Simulation summary

hybrid DFT (HSE06) gives ZrPd₂Ag(110) (P4/mmm) (4.8 Å thick layer) a calculated E_g of 0.00 eV.
HISS gives LaCoGeN(100) (P4/nmm) (5.7 Å thick layer) (remark: doubtful: this k-mesh is coarse for a metal) a work function φ of 2.80 eV.
DFT (PBEsol) gives PtPd₈(001) (I4/mmm) (7.8 Å thick layer) a specific surface energy of 1.95 J m-2.
r2SCAN+D4 predicts that a neutral Sb vacancy (site 1 of 3) in In6Ga2As5Sb3 (Cm) (32-atom cell, from the pure elements) (remark: doubtful: it includes the strain energy of another functional's geometry) has an E_f of 2.43 eV.